DFT results

Within PET-OMat-S (machine-learned potential), neutral V$_\text{P}$ (site 1 of 2) in AsGaInP (P2) (24-atom simulation cell, with respect to the elemental phases) is found to have a formation enthalpy of 2.09 eV.

Within PBEsol, Cd$_2$N$_3$Ta (C2/m) is found to have a formation energy per atom of -0.18 eV per atom.

Within HSE06, Ni substituting for Pd (site 3 of 3) in HfPd3Te7Se (P3m1) (1 in 9) (remark: doubtful: it includes the strain energy of another functional's geometry) is found to have an energy of substitution of 0.31 eV.

A (010)-oriented film of RuTa (thickness ~10 Å, Ni replacing the outermost Ru atoms) was studied in mBEEF, where its E$_{vac}$ − E$_F$ equals 4.98 eV.

Within HSE06, a neutral H interstitial in V13Cr3 (Amm2) (32-atom cell) is found to have a D(E) averaged from about 0.4 eV below to about 0.4 eV above E$_F$ of 0.985 states/eV per atom.

The (110) surface of B19 WIr (Pmma) (5.9 Å film) was studied in r2SCAN+SOC, where its D(E) averaged from about 0.2 eV below to about 0.2 eV above E$_F$ equals 0.829 states/eV per atom.

Within BLYP, Y2IrNi (Fm-3m) (remark: doubtful: it includes the strain energy of another functional's geometry) is found to have a formation energy per atom of -0.77 eV per atom.

Within LDA, a (10-10) slab of PdRh (P-3m1) (9.4 Å thick layer) is found to have a D(E) averaged from about 0.2 eV below to about 0.2 eV above E$_F$ of 1.862 states/eV per atom.